Simulation summary

Task: estimate the ωB97X-D3(BJ) result for gaseous SiF3(hfac) (name: trifluoro(hexafluoroacetylacetonato)silane).
Answer: shortest Si-F distance (center to ligand) 1.569 Å, longest Si-F distance (center to ligand) 1.579 Å, shortest Si-O distance (center to ligand) 1.645 Å, longest Si-O distance (center to ligand) 2.477 Å, smallest F-Si-F angle 104 degrees and largest F-Si-F angle 116 degrees

Task: estimate the ωB97X-D3(BJ) result for gaseous SiF4(NMe3)⁻ (doublet, in loosely held pieces, anion of: tetrafluoro(trimethylamine)silicon) (remark: the ion is at best metastable).
Answer: shortest Si-F distance 1.648 Å and Si-N distance 2.784 Å

Task: estimate the ωB97X-D3(BJ) result for gaseous SiF2(OiPr) (name: difluoro(isopropoxo)silicon).
Answer: shortest Si-F distance (center to ligand) 1.593 Å, longest Si-F distance (center to ligand) 1.603 Å, Si-O distance 1.621 Å, F-Si-F angle 107 degrees, smallest F-Si-O angle 107 degrees and largest F-Si-O angle 110 degrees